formula, space group, theory, result
Cu4FeGa3Rh2O11, P3m1, r2SCAN+U, mean atomic volume 11.3 Å³/atom
hexagonal Sc3In, P63/mmc, r2SCAN, rigidity modulus 43 GPa; modulus of elasticity 107 GPa
SnV₂O₅, C2/c, r2SCAN+U+rVV10, mean atomic volume 10.8 Å³/atom
Zn2BeO3, Cc, r2SCAN, magnetic moment per atom 0.00 μB/atom